Task: estimate the r²SCAN shifted to the HSE06 gap result for HgLa2O4 (C2/m).
Answer: refractive index at 589 nm (along b) 2.04, refractive index at 589 nm (at 57° from a) 2.05 and refractive index at 589 nm (at 27° from c) 2.19

Q: What does r2SCAN meta-GGA give for Fe14CoGe (Cmmm)?
A: The mean Bader basin volume (Fe) is 11.6 Å³, the mean Bader basin volume (Co) is 12.0 Å³ and the mean Bader basin volume (Ge) is 14.7 Å³.

Q: What does r2SCAN meta-GGA give for ZnNb4 (Fmmm)?
A: The states at the Fermi level per eV per atom of its element (Nb 4d) is 0.83 and the states at the Fermi level per eV per atom of its element (Zn 3d) is 0.017.

Task: estimate the r2SCAN meta-GGA result for Pd6Ca2BAs (Pmmn).
Answer: states at the Fermi level per eV per atom of its element (Ca 3d) 0.17, states at the Fermi level per eV per atom of its element (Pd 4d) 0.21, states at the Fermi level per eV per atom of its element (B 2p) 0.45, states at the Fermi level per eV per atom of its element (As 4s) 0.020 and states at the Fermi level per eV per atom of its element (As 4p) 0.49

Q: What does HSE06 hybrid DFT give for platinum(IV) bromide (PtBr4) (P2/c)?
A: The theoretical band gap is 1.81 eV.

Q: What does r²SCAN+U give for V5CoO12 (P1)?
A: The hole mass (at 8° from [011]) is 1.8 m_e, the hole mass (along [01−1]) is 2.4 m_e and the hole mass (at 8° from the normal to the bc plane) is 10 m_e.

Q: What does r²SCAN+rVV10 give for Pb5I2F8 (R3m)?
A: The electron density of states mass is 5.8 m_e, the effective density of conduction states at 300 K is 3.5e+20 per cm³, the distance to the next conduction band is 0.61 eV, the hole mass is 1.8 m_e, the hole density of states mass is 3.0 m_e and the effective density of valence states at 300 K is 1.3e+20 per cm³.

Q: What does r²SCAN+U give for Zn2VO4 (C2/m)?
A: The bulk modulus is 77 GPa.

Task: estimate the r2SCAN meta-GGA result for GaRh4Sb (Cmcm).
Answer: energy of formation -0.39 eV/atom

Q: What does r2SCAN meta-GGA give for Al4Co5W (P4/mmm)?
A: The plasma frequency is 3.76 eV, the rms Fermi velocity is 5.24 ×10⁵ m/s, the resistivity times mean free path is 19.1 ×10⁻¹⁶ Ω m², the lowest plasma frequency is 2.65 eV, the highest plasma frequency is 4.21 eV and the resistivity times mean free path along best axis is 15.4 ×10⁻¹⁶ Ω m².

Task: estimate the r2SCAN meta-GGA result for Zn4Pd2Zr3 (Cccm).
Answer: field gradient Vzz (Pd) 9.33 ×10²¹ V/m², field gradient's asymmetry (Pd) 0.04, quadrupole coupling size (Pd) 149 MHz and highest NQR line (Pd) 44.6 MHz

Task: estimate the r2SCAN meta-GGA result for Cr2SmSi2 (I4/mmm).
Answer: field gradient Vzz (Cr) 1.57 ×10²¹ V/m², field gradient's asymmetry (Cr) 0.00, quadrupole coupling size (Cr) 5.68 MHz, highest NQR line (Cr) 2.84 MHz, field gradient Vzz (Si) 2.22 ×10²¹ V/m² and field gradient's asymmetry (Si) 0.00